Relaxed structures from a DFT study of As on N's site next to Ca on Ga's site in GaN (P63mc)

They can include metastable forms and reference structures, such as a clean host or a free molecule. Learned potentials proposed many of the starting structures, and made any amorphous part.

A periodic cell (AsCaGa149N149, charge +2, net moment 1 μB), relaxed in HSE06:
300
Lattice="15.9242 0 0 -7.9621 13.7908 0 0 0 15.534" pbc="T T T"
Ga 3.192 1.816 0.002
Ga 6.381 1.815 0
Ga 0.037 1.916 0.002
Ga 4.785 4.466 0.018
Ga 1.595 4.572 0.008
Ga -3.173 7.346 0
Ga 0.023 7.347 0.019
Ga 6.281 7.255 0.007
Ga 9.55 7.327 0.009
Ga -1.566 10.116 0
Ga -6.332 12.934 0
Ga -3.167 12.87 0
Ga 1.433 10.28 0.107
Ga 8.488 10.312 0.107
Ga 3.211 7.083 0.151
Ca 5.884 10.721 0.486
N -0.003 1.829 1.948
N 9.545 1.847 1.948
N 12.735 1.846 1.939
N -1.593 4.597 1.949
N 7.953 4.592 1.947
N 11.141 4.602 1.949
N -3.189 7.355 1.95
N -4.785 10.106 1.942
N -1.584 10.104 1.948
N 7.933 10.108 1.917
N -6.377 12.861 1.946
N -3.185 12.857 1.949
N 0.004 12.862 1.947
N 6.337 12.854 1.908
N 3.182 1.815 1.953
N 6.37 1.818 1.951
N 1.587 4.572 1.96
N 4.776 4.551 1.97
N 0.004 7.345 1.965
N 6.348 7.328 1.96
N 9.542 7.353 1.954
N 1.596 10.105 1.981
N 3.175 12.883 1.956
N 3.172 7.275 2.057
N 4.76 10.096 2.234
Ga 1.589 0.92 2.599
Ga 4.779 0.906 2.594
Ga 7.965 0.917 2.593
Ga 11.137 0.939 2.585
Ga 14.317 0.928 2.587
Ga 3.177 3.65 2.606
Ga -0.012 3.669 2.599
Ga 6.376 3.65 2.6
Ga 9.55 3.681 2.588
Ga 12.735 3.685 2.588
Ga -1.6 6.43 2.595
Ga 1.561 6.39 2.647
Ga 4.781 6.371 2.648
Ga 7.957 6.416 2.597
Ga 11.147 6.432 2.594
Ga 3.181 9.146 2.639
Ga -3.179 9.185 2.598
Ga -0.013 9.171 2.62
Ga 9.569 9.166 2.621
Ga -4.774 11.948 2.596
Ga -1.589 11.947 2.592
Ga 1.596 11.972 2.619
Ga 7.949 11.992 2.615
Ga 6.335 9.101 2.72
Ga 4.709 11.98 2.705
N 1.586 0.911 4.543
N 4.775 0.91 4.542
N 7.962 0.914 4.539
N 11.142 0.928 4.535
N 14.328 0.918 4.531
N -0.008 3.671 4.544
N 6.372 3.665 4.547
N 9.553 3.68 4.537
N 12.736 3.68 4.537
N -1.6 6.434 4.542
N 7.963 6.427 4.544
N 11.142 6.439 4.541
N -3.189 9.193 4.541
N 9.552 9.194 4.546
N -4.783 11.946 4.54
N -1.595 11.947 4.538
N 7.953 11.947 4.541
N 3.178 3.663 4.551
N 1.574 6.414 4.58
N 4.782 6.414 4.581
N -0.008 9.187 4.555
N 3.156 9.165 4.592
N 6.391 9.167 4.621
N 1.59 11.948 4.554
N 4.769 11.976 4.617
Ga -0.004 1.837 5.181
Ga 3.183 1.826 5.185
Ga 6.369 1.828 5.183
Ga 9.549 1.844 5.176
Ga 12.734 1.844 5.175
Ga -1.598 4.596 5.181
Ga 1.585 4.575 5.197
Ga 4.776 4.568 5.194
Ga 7.962 4.586 5.183
Ga 11.143 4.597 5.177
Ga -0.012 7.346 5.196
Ga 3.173 7.329 5.204
Ga 6.377 7.318 5.223
Ga 9.552 7.347 5.188
Ga -3.189 7.352 5.183
Ga -4.774 10.112 5.189
Ga -1.599 10.113 5.185
Ga 1.581 10.108 5.2
Ga 4.76 10.103 5.179
Ga 7.974 10.115 5.208
Ga -6.368 12.869 5.186
Ga -3.186 12.867 5.181
Ga -0.009 12.872 5.182
Ga 3.163 12.896 5.203
Ga 6.374 12.887 5.203
N 0.001 1.841 7.129
N 3.183 1.83 7.133
N 6.367 1.834 7.131
N 9.549 1.845 7.125
N 12.739 1.845 7.123
N -1.593 4.6 7.13
N 1.592 4.588 7.14
N 4.775 4.58 7.137
N 7.96 4.594 7.13
N 11.144 4.601 7.127
N 3.182 7.343 7.148
N -3.187 7.357 7.132
N -0.006 7.354 7.138
N 9.553 7.358 7.135
N -4.779 10.112 7.136
N -1.599 10.115 7.131
N 1.582 10.118 7.144
N 4.777 10.116 7.136
N 7.971 10.119 7.143
N -6.37 12.868 7.132
N -3.188 12.867 7.129
N -0.009 12.875 7.127
N 3.171 12.889 7.135
N 6.385 12.884 7.137
N 6.372 7.34 7.154
Ga 3.179 9.19 7.75
Ga 6.376 9.188 7.748
Ga 4.775 11.975 7.732
Ga 1.591 0.918 7.766
Ga 4.777 0.915 7.767
Ga 7.961 0.923 7.765
Ga 11.143 0.938 7.764
Ga 14.331 0.934 7.767
Ga -0.004 3.679 7.768
Ga 3.182 3.667 7.772
Ga 6.372 3.67 7.769
Ga 9.553 3.68 7.766
Ga 12.737 3.685 7.762
Ga -1.597 6.435 7.771
Ga 1.583 6.427 7.765
Ga 4.775 6.416 7.763
Ga 7.969 6.425 7.773
Ga 11.147 6.436 7.766
Ga -3.186 9.193 7.769
Ga -0.011 9.191 7.762
Ga 9.557 9.193 7.779
Ga -4.777 11.952 7.769
Ga -1.595 11.953 7.767
Ga 1.583 11.965 7.757
Ga 7.966 11.955 7.778
N 1.593 0.917 9.718
N 4.778 0.917 9.718
N 7.963 0.926 9.716
N 11.144 0.943 9.709
N 14.335 0.944 9.714
N 0.002 3.69 9.718
N 3.182 3.672 9.721
N 6.372 3.675 9.719
N 9.554 3.687 9.717
N 12.74 3.694 9.713
N -1.591 6.443 9.723
N 1.586 6.434 9.715
N 4.778 6.419 9.707
N 7.968 6.431 9.719
N 11.148 6.443 9.718
N -3.183 9.197 9.722
N -0.01 9.192 9.711
N 3.182 9.2 9.711
N 6.384 9.186 9.696
N 9.555 9.197 9.735
N 7.964 11.95 9.73
N -4.777 11.955 9.721
N -1.591 11.955 9.72
N 1.589 11.974 9.701
N 4.782 12.003 9.671
Ga 4.802 10.163 10.23
Ga 3.187 1.835 10.35
Ga 6.37 1.838 10.35
Ga 0.009 1.855 10.34
Ga 12.735 1.858 10.342
Ga 11.145 4.604 10.349
Ga 3.19 7.337 10.303
Ga 6.366 7.339 10.323
Ga 9.555 7.35 10.35
Ga -4.771 10.118 10.347
Ga -1.592 10.119 10.349
Ga 1.57 10.138 10.287
Ga -0.003 12.884 10.348
Ga 3.182 12.897 10.326
Ga 6.377 12.898 10.332
Ga 9.552 1.851 10.351
Ga -1.592 4.605 10.351
Ga 1.596 4.598 10.354
Ga 4.777 4.583 10.351
Ga 7.961 4.595 10.355
Ga -3.184 7.356 10.351
Ga 0.002 7.357 10.352
Ga 7.958 10.111 10.353
Ga -6.367 12.874 10.353
Ga -3.182 12.873 10.352
N 4.813 10.216 12.146
N 3.189 1.831 12.304
N 6.369 1.835 12.303
N 0.022 1.87 12.29
N 9.55 1.858 12.303
N 12.733 1.867 12.294
N -1.586 4.613 12.305
N 1.608 4.614 12.31
N 4.774 4.579 12.301
N 7.955 4.605 12.311
N 11.143 4.611 12.303
N 6.353 7.333 12.272
N -3.18 7.358 12.308
N 0.016 7.365 12.314
N 3.2 7.358 12.272
N 9.55 7.354 12.308
N -4.769 10.116 12.305
N -1.578 10.117 12.308
N 7.937 10.099 12.345
N 1.574 10.15 12.251
N -6.368 12.867 12.316
N -3.18 12.867 12.309
N 0.001 12.881 12.304
N 3.174 12.907 12.273
N 6.399 12.921 12.284
Ga 3.214 9.265 12.603
Ga 6.287 9.182 12.827
Ga 1.593 0.928 12.924
Ga 4.782 0.917 12.937
Ga 7.966 0.931 12.931
Ga 11.145 0.945 12.938
Ga 14.341 0.979 12.891
Ga 0.01 3.703 12.932
Ga 3.185 3.667 12.94
Ga 6.371 3.669 12.936
Ga 9.552 3.693 12.938
Ga 12.738 3.703 12.933
Ga -1.583 6.447 12.941
Ga 1.611 6.449 12.942
Ga 4.773 6.406 12.943
Ga 7.949 6.443 12.929
Ga 11.149 6.441 12.938
Ga -3.168 9.193 12.92
Ga 0.02 9.202 12.919
Ga 9.564 9.188 12.895
Ga -4.77 11.954 12.933
Ga -1.583 11.957 12.935
Ga 1.604 11.98 12.911
Ga 4.784 12.026 12.906
Ga 7.952 11.96 12.912
N 5.742 8.936 14.695
N 14.363 1.108 14.846
N 4.827 12.233 14.799
N 1.586 0.934 14.884
N 4.783 0.905 14.894
N 7.973 0.926 14.887
N 11.131 0.982 14.893
N 3.168 3.632 14.897
N 6.392 3.635 14.891
N 0.007 3.721 14.886
N 9.546 3.711 14.893
N 12.734 3.731 14.887
N 4.766 6.247 14.904
N 1.599 6.418 14.907
N -1.572 6.459 14.898
N 7.931 6.472 14.895
N 11.146 6.453 14.895
N -3.121 9.183 14.88
N 0.071 9.198 14.892
As 3.892 9.19 14.889
N 9.667 9.162 14.862
N -4.776 11.946 14.899
N -1.572 11.948 14.896
N 1.618 11.991 14.882
N 7.942 11.971 14.909
Ga 9.545 1.873 15.53
Ga 12.713 1.91 15.519
Ga -1.589 4.619 15.531
Ga 7.95 4.601 15.529
Ga 11.139 4.617 15.531
Ga -4.649 10.113 15.531
Ga -0.002 12.909 15.532
Ga 3.224 12.926 15.524
Ga 6.374 13.156 15.461

A periodic cell (AsCaGa149N149, charge +1), relaxed in HSE06:
300
Lattice="15.9242 0 0 -7.9621 13.7908 0 0 0 15.534" pbc="T T T"
Ga 9.539 1.839 0.001
Ga 7.984 4.612 0.004
Ga 1.578 4.72 0
Ga 4.838 4.747 0.013
Ga -3.179 7.323 0.003
Ga 9.556 7.321 0.001
Ga 3.193 7.409 0.003
Ga 6.395 7.391 0.003
Ga -4.749 9.972 0.015
Ga 4.767 10.11 0.003
Ga 7.951 10.073 0.001
Ga -3.216 12.764 0.028
Ga -0.017 12.861 0.005
Ga 6.465 1.932 0.057
Ga -6.334 12.52 0.156
Ga 3.392 2.322 0.336
N 9.544 1.835 1.949
N 12.744 1.829 1.946
N -1.579 4.59 1.95
N 11.15 4.584 1.948
N -0.003 7.363 1.948
N -1.598 10.112 1.95
N 3.182 12.872 1.947
N 6.358 1.842 1.956
N 1.607 4.619 1.965
N 4.787 4.627 1.966
N 7.961 4.592 1.952
N -3.182 7.338 1.955
N 9.558 7.339 1.953
N 3.192 7.372 1.956
N 6.383 7.364 1.954
N -4.769 10.081 1.966
N 1.589 10.12 1.95
N 4.78 10.114 1.956
N 7.969 10.106 1.955
N -6.359 12.817 2.047
N -3.194 12.87 1.967
N -0.009 12.873 1.953
N 6.374 12.862 1.957
N 0.03 1.827 2.124
N 3.242 1.92 2.145
Ga 1.601 0.91 2.649
Ga 7.975 0.909 2.602
Ga 11.153 0.918 2.585
Ga 14.344 0.918 2.61
Ga 0.012 3.672 2.614
Ga 6.37 3.701 2.613
Ga 9.561 3.674 2.591
Ga 12.753 3.667 2.58
Ga -1.584 6.424 2.588
Ga 7.966 6.435 2.596
Ga 11.153 6.421 2.59
Ga 1.59 6.463 2.595
Ga 4.786 6.475 2.604
Ga -3.173 9.168 2.6
Ga 0 9.198 2.588
Ga 3.184 9.209 2.594
Ga 6.37 9.199 2.596
Ga 9.554 9.174 2.598
Ga -4.756 11.905 2.646
Ga -1.587 11.94 2.599
Ga 7.936 11.931 2.637
Ga 1.594 11.954 2.588
Ga 4.774 11.955 2.589
Ga 4.804 0.898 2.656
Ga 3.188 3.786 2.718
N 7.962 0.92 4.543
N 11.144 0.92 4.537
N 9.555 3.675 4.539
N 12.744 3.674 4.536
N -1.587 6.435 4.541
N 7.963 6.433 4.544
N 11.149 6.429 4.54
N 1.596 6.452 4.545
N 4.783 6.45 4.549
N -3.177 9.184 4.547
N 0.002 9.199 4.538
N 3.185 9.202 4.544
N 6.371 9.196 4.543
N 9.555 9.184 4.545
N -1.588 11.948 4.544
N 1.59 11.956 4.539
N 4.773 11.952 4.54
N 1.623 0.905 4.592
N 4.796 0.912 4.583
N 14.323 0.911 4.567
N 0.01 3.695 4.571
N 3.192 3.711 4.626
N 6.372 3.68 4.55
N -4.762 11.933 4.577
N 7.958 11.945 4.574
Ga 0.003 1.84 5.163
Ga 3.198 1.845 5.205
Ga 6.386 1.845 5.197
Ga 9.56 1.839 5.179
Ga 12.737 1.838 5.179
Ga -1.593 4.598 5.181
Ga 1.577 4.627 5.21
Ga 4.8 4.624 5.208
Ga 7.972 4.598 5.185
Ga 11.153 4.591 5.174
Ga -3.18 7.344 5.178
Ga 9.56 7.346 5.181
Ga -0.002 7.363 5.177
Ga 3.186 7.368 5.184
Ga 6.378 7.363 5.185
Ga -4.772 10.087 5.188
Ga -1.589 10.107 5.182
Ga 1.592 10.118 5.178
Ga 4.777 10.117 5.179
Ga 7.964 10.101 5.186
Ga -6.363 12.858 5.199
Ga -3.171 12.857 5.2
Ga 0.003 12.869 5.182
Ga 3.184 12.873 5.175
Ga 6.359 12.87 5.19
N 0.001 1.841 7.129
N 6.381 1.846 7.138
N 9.554 1.839 7.129
N 12.734 1.84 7.13
N -1.596 4.599 7.131
N 1.587 4.616 7.146
N 4.798 4.614 7.143
N 7.967 4.597 7.133
N 11.146 4.594 7.125
N -3.184 7.349 7.128
N 9.557 7.348 7.13
N -0.001 7.362 7.128
N 3.188 7.362 7.133
N 6.376 7.359 7.133
N -4.775 10.096 7.132
N -1.592 10.112 7.131
N 1.591 10.117 7.129
N 4.779 10.114 7.129
N 7.965 10.101 7.129
N -6.366 12.863 7.147
N -3.176 12.863 7.137
N 0 12.873 7.132
N 3.182 12.872 7.126
N 6.363 12.868 7.134
N 3.194 1.846 7.154
Ga 4.795 0.913 7.75
Ga 3.191 3.707 7.739
Ga -4.767 11.934 7.749
Ga 7.952 11.939 7.745
Ga 1.587 0.92 7.755
Ga 7.969 0.919 7.77
Ga 11.145 0.918 7.762
Ga 14.328 0.919 7.752
Ga -0.003 3.683 7.757
Ga 6.38 3.683 7.775
Ga 9.559 3.676 7.766
Ga 12.737 3.678 7.759
Ga -1.59 6.437 7.762
Ga 7.966 6.436 7.768
Ga 11.15 6.43 7.764
Ga 1.591 6.454 7.771
Ga 4.782 6.453 7.772
Ga -3.179 9.183 7.766
Ga 0.002 9.196 7.767
Ga 3.185 9.202 7.765
Ga 6.369 9.196 7.767
Ga 9.555 9.183 7.767
Ga -1.584 11.945 7.77
Ga 1.594 11.953 7.766
Ga 4.77 11.951 7.764
N 1.589 0.92 9.728
N 4.8 0.906 9.695
N 7.962 0.918 9.724
N 11.138 0.916 9.712
N 14.321 0.915 9.708
N 0.001 3.69 9.711
N 3.195 3.723 9.676
N 6.372 3.679 9.727
N 9.554 3.675 9.719
N 12.737 3.679 9.707
N -1.589 6.441 9.711
N 7.963 6.433 9.719
N 11.148 6.43 9.716
N 1.593 6.455 9.717
N 4.781 6.453 9.72
N -3.179 9.184 9.716
N 0 9.198 9.719
N 3.183 9.203 9.715
N 6.368 9.196 9.717
N 9.553 9.184 9.717
N -4.761 11.926 9.692
N -1.59 11.947 9.721
N 7.946 11.932 9.686
N 1.589 11.955 9.719
N 4.768 11.952 9.712
Ga 3.223 1.884 10.225
Ga 6.376 1.841 10.343
Ga 12.725 1.842 10.336
Ga -0.034 1.859 10.316
Ga -1.601 4.605 10.339
Ga 1.599 4.616 10.331
Ga 4.785 4.619 10.344
Ga -3.183 7.347 10.35
Ga -4.773 10.091 10.344
Ga 7.962 10.104 10.35
Ga -6.371 12.818 10.263
Ga -3.188 12.857 10.331
Ga 6.366 12.86 10.332
Ga 9.555 1.838 10.353
Ga 7.968 4.598 10.354
Ga 11.149 4.594 10.353
Ga 9.558 7.347 10.352
Ga -0.003 7.361 10.354
Ga 3.185 7.37 10.352
Ga 6.376 7.363 10.351
Ga -1.593 10.108 10.354
Ga 1.591 10.117 10.353
Ga 4.776 10.116 10.35
Ga -0.001 12.869 10.353
Ga 3.182 12.872 10.353
N 3.242 1.921 12.15
N -6.369 12.811 12.203
N 6.358 1.843 12.319
N 9.539 1.836 12.308
N 12.715 1.843 12.278
N -0.024 1.855 12.309
N -1.605 4.605 12.281
N 1.615 4.626 12.279
N 4.793 4.629 12.301
N 7.962 4.594 12.31
N 11.145 4.588 12.306
N -3.187 7.343 12.299
N 9.557 7.341 12.305
N -0.004 7.362 12.306
N 3.19 7.374 12.302
N 6.382 7.366 12.302
N -4.776 10.082 12.295
N -1.6 10.114 12.308
N 1.587 10.121 12.305
N 4.777 10.114 12.301
N 7.969 10.107 12.306
N 6.373 12.845 12.277
N -3.206 12.861 12.296
N -0.013 12.873 12.31
N 3.181 12.872 12.307
Ga 1.631 0.924 12.514
Ga 4.749 0.924 12.832
Ga 7.952 0.917 12.928
Ga 11.137 0.919 12.94
Ga 14.274 0.885 12.917
Ga 0.009 3.745 12.922
Ga 3.198 3.717 12.91
Ga 6.366 3.692 12.925
Ga 9.556 3.674 12.939
Ga 12.744 3.672 12.936
Ga -1.593 6.435 12.943
Ga 7.963 6.436 12.936
Ga 11.151 6.424 12.941
Ga 1.597 6.462 12.939
Ga 4.784 6.471 12.931
Ga -3.181 9.172 12.937
Ga -0.002 9.2 12.94
Ga 3.183 9.209 12.94
Ga 6.37 9.202 12.934
Ga 9.553 9.174 12.939
Ga -4.789 11.905 12.924
Ga -1.604 11.949 12.936
Ga 4.774 11.948 12.941
Ga 7.965 11.948 12.92
Ga 1.587 11.956 12.941
As 2.415 0.685 14.716
N 4.406 0.81 14.816
N 14.141 0.794 14.811
N 0.032 3.903 14.82
N 7.898 0.917 14.892
N 11.086 0.916 14.891
N 6.351 3.696 14.897
N 9.546 3.67 14.896
N 12.749 3.666 14.892
N 3.248 3.889 14.884
N 7.956 6.429 14.893
N 11.147 6.416 14.896
N -1.597 6.457 14.892
N 1.612 6.529 14.89
N 4.804 6.527 14.886
N -3.156 9.14 14.889
N -0.003 9.216 14.892
N 3.178 9.224 14.892
N 6.366 9.206 14.889
N 9.543 9.152 14.898
N -4.734 11.76 14.897
N 4.747 11.918 14.892
N 7.957 11.926 14.895
N -1.609 11.955 14.895
N 1.571 11.965 14.895
Ca 0.085 1.79 15.424
Ga 12.708 1.813 15.519
Ga -1.58 4.62 15.522
Ga 11.159 4.578 15.53
Ga -0.01 7.38 15.525
Ga -1.596 10.099 15.531
Ga 1.586 10.127 15.531
Ga 6.324 12.842 15.532
Ga 3.175 12.87 15.525

A periodic cell (AsCaGa149N149, net moment 1 μB), relaxed in HSE06:
300
Lattice="15.9242 0 0 -7.9621 13.7908 0 0 0 15.534" pbc="T T T"
N 0.006 1.836 1.951
N 3.179 1.836 1.951
N 6.341 1.866 1.951
N 9.554 1.856 1.953
N 12.768 1.866 1.951
N -1.601 4.559 1.951
N 1.592 4.59 1.954
N 4.786 4.559 1.951
N 7.961 4.597 1.951
N 11.148 4.597 1.951
N -3.199 7.347 1.953
N -0.059 7.254 1.953
N 3.244 7.254 1.953
N 6.384 7.347 1.953
N 9.554 7.356 1.951
N -4.815 10.125 1.951
N -1.71 10.113 1.953
As 1.592 10.114 2.011
N 4.894 10.113 1.953
N 7.999 10.125 1.951
N -6.37 12.878 1.951
N -3.191 12.875 1.954
N 6.376 12.875 1.954
N -0.058 12.974 1.953
N 3.243 12.974 1.953
Ga 1.592 0.92 2.588
Ga 4.769 0.922 2.587
Ga 14.34 0.922 2.587
Ga 7.927 0.996 2.594
Ga 11.181 0.996 2.594
Ga 0.002 3.67 2.587
Ga 3.183 3.67 2.587
Ga 6.373 3.68 2.596
Ga 9.554 3.69 2.586
Ga 12.736 3.68 2.596
Ga -1.641 6.368 2.594
Ga 1.592 6.429 2.59
Ga 4.826 6.368 2.594
Ga 7.973 6.43 2.586
Ga 11.136 6.43 2.586
Ga -3.268 9.186 2.594
Ga 6.453 9.186 2.594
Ga 9.554 9.19 2.596
Ga -4.784 11.958 2.587
Ga -1.599 11.956 2.59
Ga 4.784 11.956 2.59
Ga 7.968 11.958 2.587
Ga -0.302 9.02 2.654
Ga 3.487 9.02 2.654
Ga 1.592 12.301 2.654
N 1.592 0.92 4.542
N 4.776 0.922 4.541
N 7.957 0.935 4.549
N 11.151 0.935 4.549
N 14.333 0.922 4.541
N -0.001 3.676 4.541
N 3.186 3.676 4.541
N 6.373 3.68 4.547
N 9.554 3.683 4.54
N 12.736 3.68 4.547
N -1.604 6.424 4.549
N 1.592 6.436 4.548
N 4.788 6.424 4.549
N 7.966 6.433 4.54
N 11.142 6.433 4.54
N -3.201 9.19 4.549
N 6.385 9.19 4.549
N 9.554 9.19 4.547
N -4.78 11.952 4.541
N -1.592 11.952 4.548
N 4.777 11.952 4.548
N 7.964 11.952 4.541
N -0.044 9.169 4.583
N 3.229 9.169 4.582
N 1.592 12.003 4.582
Ga 1.592 10.113 5.138
Ga 0.002 1.838 5.178
Ga 3.183 1.838 5.178
Ga 6.362 1.846 5.185
Ga 9.554 1.849 5.181
Ga 12.747 1.846 5.185
Ga -1.594 4.587 5.185
Ga 1.592 4.59 5.174
Ga 4.779 4.587 5.185
Ga 7.964 4.598 5.181
Ga 11.145 4.598 5.181
Ga -0.008 7.327 5.204
Ga 3.192 7.327 5.204
Ga -3.194 7.35 5.181
Ga 6.378 7.35 5.181
Ga 9.554 7.353 5.181
Ga -4.787 10.117 5.185
Ga -1.621 10.121 5.204
Ga 4.806 10.121 5.204
Ga 7.971 10.117 5.185
Ga -6.37 12.874 5.178
Ga -3.192 12.875 5.174
Ga -0.021 12.893 5.204
Ga 3.206 12.893 5.204
Ga 6.376 12.875 5.174
N 0.001 1.838 7.129
N 3.184 1.838 7.129
N 6.366 1.84 7.133
N 9.554 1.843 7.13
N 12.743 1.84 7.133
N -1.592 4.593 7.133
N 1.592 4.591 7.125
N 4.776 4.593 7.133
N 7.962 4.597 7.132
N 11.146 4.597 7.132
N -3.189 7.353 7.13
N -0.002 7.35 7.148
N 3.186 7.35 7.147
N 6.373 7.353 7.13
N 9.554 7.355 7.132
N -4.781 10.116 7.133
N -1.598 10.114 7.148
N 1.592 10.113 7.104
N 4.782 10.114 7.147
N 7.965 10.116 7.133
N -6.37 12.873 7.129
N -3.19 12.875 7.125
N -0.004 12.876 7.147
N 3.188 12.876 7.147
N 6.375 12.875 7.125
Ga 1.592 0.92 7.767
Ga 4.774 0.92 7.767
Ga 7.961 0.93 7.767
Ga 11.147 0.93 7.767
Ga 14.335 0.92 7.767
Ga 0.001 3.675 7.767
Ga 3.184 3.675 7.767
Ga 6.37 3.678 7.768
Ga 9.554 3.681 7.769
Ga 12.738 3.678 7.768
Ga -1.601 6.43 7.767
Ga 1.592 6.424 7.766
Ga 4.786 6.43 7.767
Ga 7.964 6.435 7.769
Ga 11.144 6.435 7.769
Ga -3.194 9.189 7.767
Ga 0.006 9.197 7.769
Ga 3.179 9.197 7.769
Ga 6.379 9.189 7.767
Ga 9.554 9.193 7.768
Ga 1.592 11.945 7.769
Ga -4.779 11.955 7.767
Ga -1.603 11.958 7.766
Ga 4.788 11.958 7.766
Ga 7.964 11.955 7.767
N 1.592 0.92 9.718
N 4.775 0.92 9.717
N 7.962 0.93 9.711
N 11.147 0.93 9.711
N 14.334 0.92 9.717
N 0.001 3.676 9.717
N 3.184 3.676 9.717
N 6.371 3.679 9.716
N 9.554 3.68 9.719
N 12.738 3.679 9.716
N -1.602 6.43 9.712
N 1.592 6.424 9.707
N 4.786 6.431 9.711
N 7.964 6.435 9.719
N 11.145 6.435 9.719
N -3.194 9.189 9.712
N 0.007 9.198 9.732
N 3.178 9.198 9.732
N 6.379 9.189 9.711
N 9.554 9.192 9.716
N 1.592 11.944 9.732
N -4.779 11.954 9.717
N -1.603 11.958 9.707
N 4.787 11.958 9.707
N 7.963 11.954 9.717
Ga -0.002 7.338 10.33
Ga 3.187 7.338 10.33
Ga -1.608 10.12 10.33
Ga 4.793 10.12 10.33
Ga -0.014 12.882 10.33
Ga 3.198 12.882 10.33
Ga 0.001 1.839 10.356
Ga 3.184 1.839 10.356
Ga 6.366 1.842 10.352
Ga 9.554 1.843 10.356
Ga 12.742 1.842 10.352
Ga -1.593 4.593 10.353
Ga 1.592 4.591 10.358
Ga 4.778 4.593 10.353
Ga 7.962 4.597 10.355
Ga 11.146 4.597 10.355
Ga -3.188 7.354 10.356
Ga 6.373 7.354 10.356
Ga 9.554 7.355 10.355
Ga -4.781 10.115 10.353
Ga 1.592 10.114 10.409
Ga 7.966 10.115 10.352
Ga -6.37 12.873 10.356
Ga -3.19 12.875 10.358
Ga 6.375 12.875 10.358
N 0.002 1.838 12.306
N 3.183 1.838 12.306
N 6.359 1.846 12.299
N 9.554 1.842 12.306
N 12.749 1.846 12.299
N -1.593 4.585 12.299
N 1.592 4.59 12.309
N 4.778 4.585 12.299
N 7.962 4.597 12.305
N 11.147 4.597 12.305
N -0.009 7.309 12.268
N 3.193 7.309 12.268
N -3.187 7.354 12.306
N 6.372 7.354 12.306
N 9.554 7.355 12.305
N -4.788 10.119 12.299
N -1.637 10.129 12.268
N 4.821 10.129 12.268
N 7.973 10.119 12.299
N -6.37 12.874 12.306
N -3.191 12.875 12.309
N -0.036 12.902 12.268
N 3.221 12.902 12.268
N 6.376 12.875 12.309
N 1.592 10.114 12.416
Ga 1.592 0.92 12.942
Ga 4.774 0.922 12.944
Ga 7.95 0.941 12.945
Ga 11.158 0.941 12.945
Ga 14.334 0.922 12.944
Ga -0.001 3.674 12.944
Ga 3.185 3.674 12.944
Ga 6.37 3.678 12.94
Ga 9.554 3.681 12.944
Ga 12.739 3.678 12.94
Ga -1.605 6.415 12.945
Ga 1.592 6.43 12.94
Ga 4.79 6.415 12.945
Ga 7.965 6.434 12.944
Ga 11.144 6.434 12.944
Ga -0.116 9.127 12.886
Ga 3.301 9.127 12.886
Ga -3.209 9.194 12.945
Ga 6.393 9.194 12.945
Ga 9.554 9.194 12.94
Ga -4.781 11.954 12.944
Ga -1.597 11.955 12.94
Ga 4.782 11.955 12.94
Ga 7.965 11.954 12.944
Ga 1.592 12.086 12.886
N -0.295 9.024 14.79
N 3.479 9.024 14.79
N 1.592 12.293 14.79
N 1.592 0.92 14.893
N 4.77 0.921 14.897
N 14.338 0.921 14.897
N 7.929 0.989 14.89
N 11.179 0.989 14.89
N 0.002 3.671 14.897
N 3.183 3.671 14.897
N 6.374 3.68 14.888
N 9.554 3.689 14.894
N 12.735 3.68 14.888
N -1.636 6.373 14.89
N 1.592 6.44 14.9
N 4.821 6.373 14.89
N 7.971 6.431 14.894
N 11.137 6.431 14.894
N -3.261 9.188 14.89
N 6.446 9.188 14.89
N 9.554 9.189 14.888
Ca 1.592 10.114 14.911
N -4.782 11.957 14.897
N -1.589 11.95 14.9
N 4.774 11.95 14.9
N 7.966 11.957 14.897
Ga 0.006 1.836 15.532
Ga 3.179 1.836 15.532
Ga 6.35 1.862 15.531
Ga 9.554 1.851 15.521
Ga 12.759 1.862 15.531
Ga -1.603 4.569 15.531
Ga 1.592 4.596 15.531
Ga 4.787 4.569 15.531
Ga 7.962 4.597 15.527
Ga 11.147 4.597 15.527
Ga -3.195 7.35 15.521
Ga -0.056 7.306 15.521
Ga 3.241 7.306 15.521
Ga 6.38 7.349 15.521
Ga 9.554 7.355 15.527
Ga -4.807 10.119 15.531
Ga -1.663 10.09 15.521
Ga 4.848 10.09 15.521
Ga 7.992 10.119 15.531
Ga -6.37 12.878 15.532
Ga -3.186 12.872 15.531
Ga -0.015 12.945 15.521
Ga 3.2 12.945 15.521
Ga 6.371 12.872 15.531
